Computed values

Compound, Theory, Remark, "Activation enthalpy of diffusion in the [1-10] direction, including any defect formation enthalpy [eV]", "Activation enthalpy of diffusion in the [11-2] direction, including any defect formation enthalpy [eV]", Activation energy in the easiest direction minus the bulk value [eV], "Lowest grain-boundary diffusion activation energy relative to bulk, including the segregation energy [eV]"
W diffusion along the Σ3 (111)[1-10] symmetric tilt grain boundary in fcc Rh, r2SCAN, this method missed its lab check, 3.70, 3.70, -0.47, -0.53